a Si dangling bond (backed by three Si) near the interface of HfSiO4 on Si(001), 0.5 Å into the Si from interface 2, the lower (001) face of Si against HfSiO4, total charge -1, reaction: Si-H + H in a bond of the channel → bare Si + H2; HSE06 + transition-state theory with a kT/h prefactor (remark: one path at one site in one model; the bonds that change differ from those named; this method missed its lab check); common logarithm of the forward rate coefficient in s⁻¹, with zero-point correction, at 125 °C -2.3; common logarithm of the forward rate coefficient in s⁻¹, with zero-point correction, at 400 °C 4.2; decadic logarithm of the ZPVE-corrected rate constant of the reverse reaction in s⁻¹ at 125 °C 1.5; decadic logarithm of the ZPVE-corrected rate constant of the reverse reaction in s⁻¹ at 400 °C 6.4
zinc-blende Si₀.₅Ge₀.₅, Mnᵢ center, an ordered alloy, charge 0, spin 3/2, about C3v symmetry, nucleus: Si with 4 Ge at 2.39 to 2.48 Å and 1 Mn at 2.45 Å, 2.45 Å from the atom with the most spin, mean of 3 alike; DFT-HSE06 (remark: the ground state is unsure; the isotropic part lacks core polarization); weakest principal silicon-29 hyperfine coupling 27.4 MHz; ²⁹Si hyperfine parameter A_2 (principal values ordered by magnitude) 27.5 MHz; ²⁹Si A-tensor eigenvalue of greatest magnitude 33.5 MHz
amorphous In-Ga oxide (In:Ga = 2:1), In atom (bonded to 6 O; 2.69 Å from the defect) at interstitial H (charge +1; as a hydroxyl; nearest metals Ga at 2.6 Å, In at 2.7 Å, In at 2.8 Å, In at 2.8 Å and Ga at 3.1 Å); HSE06 on r2SCAN geometries (remark: such values missed their lab check, which had only other elements; a learned potential made the glass; the sign means little, as η is near 1); C_Q (e²qQ/h) of ¹¹⁵In -170 MHz
CCHCHCC* → CHCHC* + C2* on Si/Ti-terminated Ti₅Si₃(0001); harmonic transition-state theory on optB88-vdW//rev-vdW-DF2 (remark: the same calculation in rev-vdW-DF2 missed its lab check on barriers; the program warned about an electronic state; an adsorbed atom has sunk below the surface); log10 k_b (s⁻¹ per site, unit coverages) at 300 °C -16.2
AlN(0001) surface with three F atoms per four surface Al atoms, F atom (bonded to Al of the surface) of reacted CF2 (split into C (on Al and N) and 2 × F (on Al)), coverage 1.00 × 10¹⁴ cm⁻²; r2SCAN+rVV10 (remark: the slab has an unscreened polarization field; other products may be lower); distance from adsorbate F to the bonded surface Al atom 1.69 angstrom; z − z(top heavy atom of the adsorbate-free surface) -0.1 angstrom
Li on Zr's site in amorphous Ni50Zr50, mean over sites; PBEsol on r2SCAN geometries (remark: not checked against measurements; a learned potential made the glass; only 2 sites gave a value); substitutional energy with respect to bulk lithium and bulk zirconium 0.78 eV
HfO₂ in the tetragonal P42/nmc structure with La replacing 6.25% of the cations, charge-balanced by vacancies on 1.56% of the O sites, in-plane lattice fixed to the polar phase's (001) plane at -2% biaxial strain, most stable orientation of this phase, one Hf₃₀La₂O₆₃ special quasirandom structure; DFT (LDA) (remark: the same calculation in r2SCAN+rVV10 missed its lab check; the tetragonal cell is distorted, and is tetragonal only on average); energy relative to the polar orthorhombic Pca2_1 film 20.6 meV per formula unit
the reaction Si2H6* + Cl* → SiH3SiH2* + HCl* on Si-terminated tetragonal MoSi2(112) precovered with 4.8 Cl per nm², 1.24 nm² cell; harmonic transition-state theory on r2SCAN+rVV10//rev-vdW-DF2 (remark: the same calculation in rev-vdW-DF2 missed its lab check on clean surfaces' barriers; the surface itself rearranges; the layer rearranges into a higher form than its reference, and a lower one may exist); log10 of the forward rate constant in site⁻¹ s⁻¹ at 200 °C and unit coverages -0.6; log10 of the forward rate constant in site⁻¹ s⁻¹ at 300 °C and unit coverages 1.8; log10 of the forward rate constant in site⁻¹ s⁻¹ at 400 °C and unit coverages 3.5; log10 k_b (s⁻¹ per site, unit coverages) at 300 °C 6.2
sapphire (Al₂O₃), (Hf_{Al} + Hᵢ) complex, N↑ − N↓ equivalent to 0 μB at q = +2 and 1 μB at q = +1, higher-lying local minimum at q = +2; DD-r2SCAN (remark: one charge is never the lowest (negative U); the pair isn't bound at some charges); (+2/+1) thermodynamic transition level above the valence band edge 6.11 eV; (+2/+1) thermodynamic transition level below the conduction band edge 4.04 eV
cubic SrTiO₃ (Pm-3m) with a 3.7% La fraction on the Sr sublattice (6.2×10²⁰ cm⁻³), non-SOC calculation, ordered array of neutral impurities, host at its undoped r2SCAN lattice constants; LAK on r2SCAN geometries (remark: the same calculation in HSE06 missed its lab check; forms that distort the whole host were lower); electron effective mass from the plasma frequency (undoped host, rigid bands, same n) 0.748 mₑ; unscreened Drude plasma frequency of the pure host with equivalent rigid-band electron doping 1.07 eV
monoclinic HfO₂, (Sc_{Hf} + Zr_{Hf}) complex, charge +1, spin 1, about C1 symmetry, nucleus: Zr with 7 O at 2.04 to 2.28 Å, part of the defect, 4.53 Å from the atom with the most spin; DFT-HSE06; C_Q(⁹¹Zr) -18.2 MHz; asymmetry parameter of the electric-field-gradient (EFG) tensor 0.63; net spin within the atom's Voronoi cell -0.002 electrons; d-orbital spin population in the atom's PAW sphere -0.002 electrons
MFM capacitor at V = 0 (film: Pca21 Hf₀.₅Zr₀.₅O₂ (001), both electrodes: RuO₂ (100) with O termination), 8 cation planes thick, ordered alloy, rutile RuO2 strained to fit the film, abrupt single-domain model, polarization counted from cubic fluorite, with 1/2 O removed for each outermost cation at its top interface, polarized away from the top interface; LDA on r2SCAN+rVV10 geometries (remark: not checked against measurements; sensitive to spin); internal electric field along the film normal (positive along the polarization) -2.1 MV/cm
amorphous In2O3, 72 In atoms, defect-free, quenched sample 6; LAK on r2SCAN geometries (remark: such values missed their lab check, which had only other elements; a learned potential made the glass); mean absolute ¹¹⁵In quadrupolar coupling constant C_Q over all sites 189 MHz; average absolute ¹¹⁵In NQCC (C_Q) across the 3 sites bonded to 4 O atoms 227 MHz; average absolute ¹¹⁵In NQCC (C_Q) across the 25 sites bonded to 5 O atoms 204 MHz; average absolute ¹¹⁵In NQCC (C_Q) across the 43 sites bonded to 6 O atoms 179 MHz
interstitial O near the interface of amorphous SiO2 on amorphous InGaZnO4 (model 2), 4.0 Å into the amorphous InGaZnO4 from interface 2, bonded to 2 In + 1 Zn at charge +2, bonded to 2 In + 1 Zn at charge -2, Fermi level at the VBM of amorphous InGaZnO4, against O2 molecules; DFT-HSE06 (remark: one site in one model; the defect moves or rebonds away from this site; not converged with the cell's size; its depth differs with its charge; not checked against measurements); formation energy of the defect with charge q = -1 2.77 eV
reaction HF + Si(OH)₃(SiF₃) → SiHF₃ + SiF(OH)₃ in aqueous solution, un-ionized molecules at 1 M in pure water, without explicit solvation; DLPNO-CCSD(T)/CBS//B3LYP-D4 plus ωB97M-V/SMD solvation (remark: checked against only a few measurements; the continuum hydrates HF too weakly); change in Gibbs energy on reaction at 25 °C -173.7 kJ/mol
amorphous In-Ga-Zn oxide (In:Ga:Zn = 1:3:6), O atom (bonded to 4 Zn; 3.80 Å from the defect) at an O vacancy (charge +2; the missing O was bonded to 1 Ga and 3 Zn; nearest metals Zn at 2.0 Å, Zn at 2.1 Å, Zn at 2.1 Å, Ga at 2.5 Å and Zn at 3.2 Å); DFT-r2SCAN (remark: not checked against measurements; a learned potential made the glass; without the cell's charged background, about 0.2 eV higher per unit of positive charge; with the core hole its sign may differ); O 1s binding energy shift in the initial-state approximation, relative to the O mean in the pristine film -0.04 eV; initial-state contribution to the O 1s binding energy shift, referenced to the same atom with no defect present -0.25 eV
reaction of MoCl₃F₂ with HF to form MoCl₂F₃ and HCl in the gas phase; ωB97X-D3(BJ); entropy of activation at 298 K and 1 bar (doublet pathway, from separated reactants) -147.3 J/(mol K); ΔE_ZPE (doublet TS minus separated reactants) -3.0 kJ/mol
cubic ordered Ga₀.₂₅Al₀.₇₅P (No. 215), C_{Ga} center, ordered alloy; DFT-HSE06; d_NN(C–P) at q = +1 1.97 angstrom; off-center distance of the C dopant, charge state +1 0.03 angstrom; d_NN(C–P) at q = -1 1.84 angstrom; off-center distance of the C dopant, charge state -1 0.86 angstrom
OSG (SiCOH) with one methyl group per Si atom (modeled as Si₂₂C₂₂O₃₃H₆₆), reaction Si-CH3 + H2S → Si-SH + CH4 of one molecule with one Si-CH3 bond, scission of a representative 1.85 Å bond, with 3 O and 1 C around the attacked silicon and 3 H and 1 Si around the leaving carbon, whose other bonds lie 110°, 111° and 112° from it; PBE0-D3(BJ) on r2SCAN+rVV10 geometries (remark: barely checked against measurements; the glass is a bond-switching model; probably about 0.2 eV too low, to judge by coupled cluster on molecules); transition state energy E_TS (referenced to the free gas and pristine glass) 2.32 eV; energy barrier relative to the most stable pre-reaction complex at the bond 2.76 eV
SiH₂Cl₂* dissociating to SiH₂Cl* and Cl* on δ-Ni₂Si(100) (b < a < c), Ni-terminated and precovered with 22.9 Ni/nm², slab area 1.05 × 10⁻¹⁴ cm² per cell; RPBE//rev-vdW-DF2 (remark: not checked against measurements; an adsorbed state may be short-lived; it may split as it lands); reaction energy E_rxn, non-interacting separate adsorbates -2.09 eV
hexagonal VN (No. 187), Ca_{V} center, Δμ_i ≤ 0 and vacancy E_f ≥ 0 as the only bounds on the rich limits, no limits from other compounds; optB86b-vdW on r2SCAN geometries (remark: not checked against measurements; a structure wasn't relaxed in its final electronic state); defect formation energy of dissolved Ca, V-rich chemical potentials, bulk Ca reference 4.68 eV; defect formation energy of dissolved Ca, N-rich chemical potentials, bulk Ca reference 1.95 eV
zinc-blende BAs, vanadium substituting for boron, lowest-energy configuration for each charge state; DFT-HSE06 (remark: a charge isn't stable at this strain; not checked against measurements); strain-induced change in formation energy of the defect in charge state -1 with the Fermi level at the valence band maximum, most favourable orientation, (001) biaxial strain of +2% -536 meV
AlP (space group F-43m) doped with 3.8×10²⁰ cm⁻³ Sn occupying 1.56% of the Al sublattice, non-SOC calculation, ordered array of neutral impurities, host at its undoped r2SCAN lattice constants; DFT-r2SCAN (remark: not checked against measurements); Fermi energy measured from the bottom of the conduction band for rigid filling of the undoped host bands with as many electrons 0.234 eV; g(E_F) of the undoped host in the rigid-band model at equal electron concentration 2.7e+21 per eV per cm³
zinc-blende CdTe, (As_{Te} + P_{Te}) complex, charge +1, Cs symmetry, local vibrational mode: the 2nd highest of 4; DFT-r2SCAN; fraction of the mode's kinetic energy localized on the defect's P atom 0.87; fraction of the mode's kinetic energy on a Cd atom 2.59 Å from the defect's P atom (larger fraction of 2 such atoms) 0.04; squared amplitude of the normalised mass-weighted eigenvector on a Cd atom 2.59 Å from the defect P, smaller of 2 such values 0.04; modal KE fraction (As neighbour, 2.31 Å from defect P) 0.03; angle between ⟨110⟩ and the displacement of the defect P atom 0 deg
tetragonal (P42/nmc) Hf0.5Zr0.5O2 with Sr on 3.12% of the cation sites, compensating vacancies on 1.56% of the O sites and uncompensated vacancies on 1.56% of the O sites, stress-free, one quasi-random Zr16Hf15SrO62 cell; DFT-PBEsol (remark: not checked against measurements; the tetragonal cell is distorted, and is tetragonal only on average); pseudocubic short-axis length 5.087 angstrom; intermediate edge length of the pseudocubic cell 5.090 angstrom; max(a_pc, b_pc, c_pc) 5.150 angstrom
clean β-Mo₂N(001) slab, ordered monolayer of the thiol C18H38S (R-SH → RS* + ½ H2, R = octadecyl); BEEF-vdW on rev-vdW-DF2 geometries (remark: this kind of calculation missed its lab check; r2SCAN+rVV10's magnetism here may be an artefact); surface coverage giving the lowest energy per molecule, out of 3.69 and 5.54 3.69 molecules/nm²
pre-reaction complex of the gas-phase ligand exchange Ti(CH₃)Cl₃ + AlCl₃ → TiCl₄ + Al(CH₃)Cl₂, in the singlet electronic state; PW6B95-D3(BJ)//ωB97X-D3(BJ) (remark: not checked against measurements); relative enthalpy at 298 K (vs. separated reactants) -77.4 kJ/mol
hexagonal TaN (No. 189), oxygen diffusing interstitially, O kicks out N and occupies its site during migration, slowest axis ∥ [001]; RPBE + harmonic transition-state theory on rescaled r2SCAN geometries and vibrations (remark: not checked against measurements; a lower path may have been missed); base-10 logarithm of the diffusivity D (m²/s) at 100 °C -65.0; base-10 logarithm of the diffusivity D (m²/s) at 400 °C -38.4; base-10 logarithm of the diffusivity D (m²/s) at 800 °C -26.0; diffusion activation energy Q (from the slope of the Arrhenius plot at 400 °C) 4.43 eV; log₁₀[D₀/(m² s⁻¹)] at 400 °C -5.2
PtSSe (Se-Pt-S from the bottom) on PtSe₂ bilayer with the top layer displaced halfway from the AbC AbC toward the AbC BcA stacking, stacking listed bottom to top, anions in uppercase, layers strained to a common in-plane lattice constant; optB86b-vdW (remark: not checked against measurements); dipole potential step (upper vacuum relative to lower vacuum) -698.9 mV
LiF (100), ligand transfer F* + SiHCl(CH3)2 → Cl* + SiHF(CH3)2, which hands Cl to a top Li atom (originally bonded to 5 F), periodic surface cell, 1.18 nm² in area; rev-vdW-DF2//r2SCAN+rVV10 (remark: not checked against measurements; the product has a lower form); net reaction energy including product desorption, relative to the separated reactants 1.47 eV; energy of the desorbed gaseous product relative to its adsorbed state 0.93 eV
dissociation of adsorbed O₂ into 2 adsorbed O on Ru(0001) precovered with 1.3 hexafluoroacetylacetonate per nm², 1.59 nm² cell, hfac: hexafluoroacetylacetonate; RPBE//rev-vdW-DF2 (remark: no saddle was found on the path; the top lies below the separated reactants or products); maximum energy along the proposed path relative to the separately adsorbed products 3.87 eV
an intermediate of the gas-phase protolysis Ta(OH)3Cl2 + H2O → Ta(OH)4Cl + HCl, singlet, whose only reacting bonds are the old H-O and the new Ta-O, off the path; ωB97M-V//ωB97X-D3(BJ) (remark: not checked against measurements); relative enthalpy at 298 K (vs. separated reactants) -2.3 kJ/mol